First-principles data

TiW4(100) in No. 87 (10.6 Å film) was studied in HSE (remark: doubtful: it includes the strain energy of another functional's geometry), where its surface energy σ equals 3.7 J/m2. Within HISS, the (110) surface of NbRuCu in I4mm (9.1 Å film) (remark: doubtful: it includes the strain energy of another functional's geometry) is found to have a surface energy σ of 2.6 J/m2. The (100) surface of Fe8Co in I4/mmm (8.4 Å film) was studied in GGA-PBEsol, where its surface energy σ equals 3.1 J/m2. Within SevenNet-l3i5 (machine-learned potential), Nb4CrN5(110) in No. 87 (9.7 Å film) is found to have a surface energy σ of 1.5 J/m2. TiAl6(100) in No. 12 (4.7 Å film) was studied in WC (remark: doubtful: it includes the strain energy of another functional's geometry), where its surface energy σ equals 1.1 J/m2. Within r²SCAN, SrLaAgIn(110) in No. 216 (11.0 Å film) is found to have a surface energy σ of 0.7 J/m2. Within optPBE-vdW, the (010) surface of InGa3PAs3 in P1 (6.0 Å film) (remark: doubtful: it includes the strain energy of another functional's geometry) is found to have a surface energy σ of 0.7 J/m2. MgWRh2(110) in No. 123 (8.1 Å film) was studied in PET-OMat-S (machine-learned potential), where its surface energy σ equals 2.0 J/m2. The (0001) surface of Mg4IrCu2 in R-3m (21.1 Å film) was studied in MACE-MPA-0 (machine-learned potential), where its surface energy σ equals 0.8 J/m2. Within r²SCAN, TiVGe(001) in No. 62 (12.0 Å film) is found to have a surface energy σ of 2.5 J/m2. Within GGA-PBEsol, the (10-10) surface of Y6MoSb2 in P-62m (7.0 Å film) is found to have a surface energy σ of 1.0 J/m2. The (010) surface of Ag2CuAl2 in Imm2 (5.6 Å film) was studied in PET-OMat-S (machine-learned potential), where its surface energy σ equals 1.1 J/m2. Within HSE, BaPt(11-20) in No. 194 (10.0 Å film) (remark: doubtful: it includes the strain energy of another functional's geometry) is found to have a surface energy σ of 0.6 J/m2. Within HSE, MnRhSb(110) in No. 216 (6.4 Å film) (remark: doubtful: it includes the strain energy of another functional's geometry) is found to have a surface energy σ of 1.1 J/m2. Within HSE, Mg3Pb4Se7(100) in No. 12 (8.3 Å film) is found to have a surface energy σ of 0.3 J/m2. The (110) surface of Co2Pd2Ni in I4mm (5.5 Å film) was studied in GGA-PBEsol, where its surface energy σ equals 2.2 J/m2.